Formula; Symmetry; System; Functional; Result
HfTaN2; P-6m2; neutral nitrogen vacancy (VN), supercell size: 36 atoms; r2SCAN; "mean outward relaxation of the nearest neighbours around the defect -0.004 angstrom; largest displacement magnitude among host-lattice atoms 0.075 angstrom"
Ta5As4; I4/m; neutral tantalum vacancy (VTa) (13-fold site), supercell size: 27 atoms; PBE; density of states within about 0.4 eV of the Fermi energy 0.459 states/eV per atom
monoclinic CuF2; P2_1/c; (0 0 1)-oriented surface, 11.7-Å-thick slab; r2SCAN; electron work function 7.53 eV
Ta2PdSe6; -; Cl substituting for Se (site 3 of 3) in a sheet, 5.56% Cl; optB88-vdW; electron work function 5.01 eV
PdPtS2; Pmmm; phosphorus incorporated on the sulfur sublattice (PS) (next to 1 Pd and 3 Pt), doped with 8.33% phosphorus; PBE; "lattice parameter along the a axis 3.531 angstrom; b-axis lattice constant 6.175 angstrom; c 10.54 angstrom; average distance from the dopant site to its 4 nearest neighbors 2.301 angstrom; relative change in volume per atom 0.141 %"
Sr5P3O12; P-1; -; SevenNet-0 (machine-learned potential); formation energy per atom -2.33 eV atom⁻¹
Ge3Si; P-6m2; -; LDA; computed electronic gap between occupied and empty levels 0.197 eV
Ru2PtNi; P4mm; -; PBEsol; "density of states within about 0.2 eV of the Fermi energy 1.250 states/eV per atom; average vF 3.663 10⁵ m/s"
Co2Ni3; Immm; -; MEAM (force field); lowest zone-center optical phonon frequency (negative if imaginary) 138.8 cm⁻¹
ZnHg3S2Te2; P3m1; -; PBEsol; V/N 28.2 A^3/atom
chalcopyrite AgGaTe2; -; (1 1 0)-oriented surface, 6.7-Å-thick slab; HSE06; E_vac − E_CBM 4.31 eV
Mg3Bi; Pm-3m; Cd substituting for Bi, 25% Cd; PBEsol; "lattice parameter along the a axis 4.523 angstrom; average distance from the dopant site to its 12 nearest neighbors 3.115 angstrom; relative change in volume per atom -2.581 %"